1. ordered AlSb0.25As0.75 (P-43m): r2SCAN+rVV10 and r2SCAN (remark: signs depend on the cell's orientation) piezoelectric modulus e14 0.07 C m⁻²
2. PdF4 (Fdd2): DFT (r2SCAN) (remark: signs depend on the cell's orientation) piezoelectric modulus e15 -0.12 C m⁻², piezoelectric modulus e24 -0.12 C m⁻², piezoelectric modulus e31 -0.28 C m⁻², piezoelectric modulus e32 -0.28 C m⁻², piezoelectric modulus e33 -0.29 C m⁻²
3. Re2O5(SO4)2 (Pba2): r2SCAN+rVV10 and r2SCAN (remark: signs depend on the cell's orientation) piezoelectric modulus e15 0.12 C m⁻², piezoelectric modulus e24 -0.01 C m⁻², piezoelectric modulus e31 0.00 C m⁻², piezoelectric modulus e32 0.06 C m⁻², piezoelectric modulus e33 0.22 C m⁻²
4. Ba2MgSbAs (Cmc21): r2SCAN+rVV10 and r2SCAN (remark: signs depend on the cell's orientation) piezoelectric modulus e15 -0.10 C m⁻², piezoelectric modulus e24 -0.32 C m⁻², piezoelectric modulus e31 -0.03 C m⁻², piezoelectric modulus e32 -0.48 C m⁻², piezoelectric modulus e33 0.73 C m⁻²
5. Al2Te3 (Cc): r2SCAN+rVV10 and r2SCAN (remark: signs depend on the cell's orientation) piezoelectric modulus e31 -0.05 C m⁻², piezoelectric modulus e32 -0.04 C m⁻², piezoelectric modulus e33 -0.03 C m⁻², piezoelectric modulus e35 0.00 C m⁻²
6. BaAg2GeSe4 (I222): r2SCAN+rVV10 and r2SCAN (remark: signs depend on the cell's orientation) piezoelectric modulus e14 -0.01 C m⁻², piezoelectric modulus e25 0.13 C m⁻², piezoelectric modulus e36 0.05 C m⁻²
7. GaAlSe3 (Cmc21): r2SCAN+rVV10 and r2SCAN (remark: signs depend on the cell's orientation) piezoelectric modulus e15 -0.23 C m⁻², piezoelectric modulus e24 -0.06 C m⁻², piezoelectric modulus e31 -0.22 C m⁻², piezoelectric modulus e32 -0.02 C m⁻², piezoelectric modulus e33 0.04 C m⁻²
8. AgCu2AsS4 (I-42m): DFT (r2SCAN) (remark: signs depend on the cell's orientation) piezoelectric modulus e14 -0.22 C m⁻², piezoelectric modulus e36 -0.09 C m⁻²
9. SrGeOSe2 (P212121): DFT (r2SCAN) (remark: signs depend on the cell's orientation) piezoelectric modulus e14 -0.19 C m⁻², piezoelectric modulus e25 0.01 C m⁻², piezoelectric modulus e36 -0.18 C m⁻²
10. Al2Se3 (Cc): r2SCAN+rVV10 and r2SCAN (remark: signs depend on the cell's orientation) piezoelectric modulus e31 -0.01 C m⁻², piezoelectric modulus e32 0.02 C m⁻², piezoelectric modulus e33 0.00 C m⁻², piezoelectric modulus e35 0.01 C m⁻²
11. CoV5O12 (P1): r2SCAN+U and HSE06 (remark: signs depend on the cell's orientation) piezoelectric modulus e11 -0.05 C m⁻², piezoelectric modulus e12 -0.14 C m⁻², piezoelectric modulus e13 0.05 C m⁻², piezoelectric modulus e14 0.01 C m⁻², piezoelectric modulus e15 -0.04 C m⁻², piezoelectric modulus e16 -0.02 C m⁻²
12. Cs2Se3 (Cmc21): r2SCAN+rVV10 and r2SCAN (remark: signs depend on the cell's orientation) piezoelectric modulus e15 0.05 C m⁻², piezoelectric modulus e24 -0.03 C m⁻², piezoelectric modulus e31 0.20 C m⁻², piezoelectric modulus e32 0.02 C m⁻², piezoelectric modulus e33 0.06 C m⁻²
13. NiFeO3 (R3): r2SCAN+U and HSE06 (remark: signs depend on the cell's orientation) piezoelectric modulus e11 -0.40 C m⁻², piezoelectric modulus e14 -0.10 C m⁻², piezoelectric modulus e15 -0.02 C m⁻², piezoelectric modulus e22 0.04 C m⁻², piezoelectric modulus e31 0.13 C m⁻², piezoelectric modulus e33 -0.39 C m⁻²
14. Sr6Nb2O11 (P1): DFT (r2SCAN) (remark: signs depend on the cell's orientation) piezoelectric modulus e31 -0.02 C m⁻², piezoelectric modulus e32 0.03 C m⁻², piezoelectric modulus e33 -0.03 C m⁻², piezoelectric modulus e34 0.02 C m⁻², piezoelectric modulus e35 0.04 C m⁻², piezoelectric modulus e36 -0.03 C m⁻²
15. Ba2As6O11 (P1): DFT (r2SCAN) (remark: signs depend on the cell's orientation) piezoelectric modulus e31 0.07 C m⁻², piezoelectric modulus e32 -0.43 C m⁻², piezoelectric modulus e33 -0.25 C m⁻², piezoelectric modulus e34 -0.24 C m⁻², piezoelectric modulus e35 0.01 C m⁻², piezoelectric modulus e36 0.33 C m⁻²
16. melilite-type Ba2MgGe2O7: DFT (r2SCAN) (remark: signs depend on the cell's orientation) piezoelectric modulus e14 0.14 C m⁻², piezoelectric modulus e36 -0.09 C m⁻²